Simulation summary

monoclinic Gd₃Si₂O₆Cl₅ (C2/m, no. 12)
functional: r²SCAN shifted to the HSE06 gap
refractive index at 589 nm (at 7° from a): 1.69
refractive index at 589 nm (nearly perpendicular to the ab plane): 1.70
refractive index at 589 nm (along b): 1.74

triclinic C₂₀H₂₀N₂O₈Zn (P-1, no. 2)
functional: r²SCAN+rVV10
bulk over shear modulus: 2.49
longitudinal sound speed: 4.47 km/s
transverse sound speed: 2.29 km/s
mean sound speed: 2.56 km/s
Debye temperature: 371 K
minimum lattice thermal conductivity: 1.2 W/(m K)

monoclinic Rb₂GeSe₃ (C2/m, no. 12)
functional: r²SCAN+rVV10
electrons per atom (filled shells, Rb 4p): 6.0
band centre from the valence band top (filled shells, Rb 4p): -10.27 eV
electrons per atom (filled shells, Ge 4s): 1.3
band centre from the valence band top (filled shells, Ge 4s): -9.15 eV
electrons per atom (filled shells, Ge 4p): 2.3
electrons per atom (filled shells, Se 4p): 4.8

hexagonal SnNb₄C₂N (P-6m2, no. 187)
functional: r2SCAN meta-GGA
formation energy: -0.69 eV per atom

cubic VScSr₂O₆ (Fm-3m, no. 225)
functional: r2SCAN meta-GGA
gap slope with pressure: 10.1 meV/GPa
calculated gap slope with log volume: -1.74 eV
calculated least direct gap slope with log volume: -1.83 eV
hydrostatic bulk modulus: 172 GPa

monoclinic Rb₃VO₈C (Cm, no. 8)
functional: r2SCAN meta-GGA
formation energy: -1.80 eV per atom

orthorhombic SnIn₃Mg₄ (Pmma, no. 51)
functional: r2SCAN meta-GGA
interband ε2 (0.5 eV): 166
interband ε2 (0.75 eV): 91
interband ε2 (1 eV): 48
interband ε2 (1.25 eV): 35
interband ε2 (1.5 eV): 25
interband ε2 (2 eV): 20

LaRu2Al2B (P4/mmm)
functional: r2SCAN meta-GGA
reflectance (450 nm): 39 %
reflectance (550 nm): 43 %
reflectance (633 nm): 42 %
reflectance (650 nm): 42 %

Ba2Ga3Al6 (P-62m)
functional: r2SCAN meta-GGA
nearest neighbours (Al–Al): 2.61 Å
nearest neighbours (Ga–Al): 2.62 Å
nearest neighbours (Ba–Ga): 3.39 Å

Cu2Mn3Ti(PO4)6 (P1)
functional: r²SCAN+U
volume: 11.9 Å³ per atom

triclinic C₉H₁₂N₆OS (P-1, no. 2)
functional: r²SCAN+rVV10 shifted to the HSE06 gap
refractive index at 589 nm (at 37° from c): 1.60
refractive index at 589 nm (at 12° from b): 1.83
refractive index at 589 nm (at 34° from a): 1.95

tetragonal TlLi₂I₂Br (P-4m2, no. 115)
functional: r²SCAN+rVV10
calculated band gap: 3.20 eV